rhombohedral CaCuGaSr [R3m] by optB86b-vdW => density of states within about 0.2 eV of the Fermi energy 0.820 states/eV per atom, mean Fermi speed 3.453 10⁵ m/s
orthorhombic perovskite O$_3$SrZr [Pnma], ε$_{biax}$ = +2% in the (001) plane by GAM => calculated band gap 3.61 eV
trigonal AlLaSn$_2$ [P$\bar{3}$m1] by PET-MAD-S 1.6 (machine-learned potential) => E$_{form}$ -0.47 eV atom⁻¹
chalcopyrite As$_2$MgSn [I$\bar{4}$2d] by LDA => cell volume per atom 26.7 A^3/atom
MnPbAl2 [I4/mmm] by HSE => cell volume per atom 20.0 A^3/atom
trigonal Pt$_2$SSe$_5$Zr [P3m1] by MS-B86bl (remark: doubtful: it includes the strain energy of another functional's geometry) => E$_{form}$ -0.64 eV atom⁻¹
tetragonal P$_3$Rb [I4/mcm] by r²SCAN => a-axis length 7.847 angstrom, c 8.844 angstrom, crystallographic density D$_x$ 2.176 g/cc, average nearest-neighbour interatomic distance 2.373 angstrom
tetragonal Cs$_2$H$_5$KOZr [I4mm], uniaxial strain ∥ [100]: +1% by DD-RSH-CAM+SOC => calculated band gap 4.74 eV
cubic AlLu [Pm$\bar{3}$m] by HSE => B$_0$ 67 GPa
tetragonal Hf$_3$Pd$_2$Zr [P4mm] by PET-OMat-S (machine-learned potential) => cell volume per atom 19.7 A^3/atom
rhombohedral Bi$_2$CaO$_6$Sn [R3] by r²SCAN+D3(BJ)-ATM (remark: doubtful: it includes the strain energy of another functional's geometry) => E$_{form}$ -1.89 eV atom⁻¹
rhombohedral CaMgSe$_2$ [R3m] by r²SCAN => E$_{form}$ -1.79 eV atom⁻¹
hexagonal Se$_2$SnTa [P$\bar{6}$m2], uniaxial strain ∥ [1$\bar{1}$00]: -2.25% by LDA => density of states within about 0.2 eV of the Fermi energy 0.409 states/eV per atom, mean Fermi speed 5.101 10⁵ m/s
orthorhombic B$_2$Fe$_3$Ni [Fmm2] by HSE => cell volume per atom 9.2 A^3/atom
hexagonal Cu$_2$PdSn$_2$ [P$\bar{6}$m2] by r²SCAN => a-axis length 4.436 angstrom, c 5.276 angstrom, crystallographic density D$_x$ 8.695 g/cc, average nearest-neighbour interatomic distance 2.562 angstrom
HfIrPtNi [Pmmm] by rMS-RPBEl (remark: doubtful: the cells may be in different spin or electronic states, so their differences needn't come from the stated change) => density of states within about 0.2 eV of the Fermi energy 0.508 states/eV per atom, mean Fermi speed 3.542 10⁵ m/s